Formula, Space group, Theory, Density of states N(E) averaged over approximately EF ± 0.2 eV [states/eV per atom], ⟨vF⟩ [10⁵ m/s]
NiSi2, P-3m1, GGA-PBE, 0.291, 9.724